According to one-shot HSE06 on r2SCAN+rVV10 orbitals and geometries, an isolated slab with 8 metal-atom layers built from bulk ferroelectric Pca21 HfO$_2$ in the (101) orientation (polar along c, 1×2 lateral cell, O²⁻ excess on the positive face and equal deficit on the negative face, each 1 per 73 Å²) (remark: not checked against measurements; the bare film is only metastable) has an energy change from the bare film (per pair of charges put on the faces, negative if favorable) of -1.592 eV and a change in ionisation energy from the bare film (from the bulk band edge, mean of both faces) of 0.09 eV.